Computed values

rev-vdW-DF2 predicts that adsorbed Al(CH3)3Cl on Mo(110) (remark: a pose with a barely broken bond is lower; some starts fell apart, so it may be short-lived) has a d_min(C–Mo), adsorbate C to surface Mo of 2.64 angstrom, a d_min(Cl–Mo), adsorbate Cl to surface Mo of 2.52 angstrom, a longest aluminum-carbon bond length in the adsorbate of 2.01 angstrom and an Al–Cl bond distance in the adsorbate of 2.66 angstrom.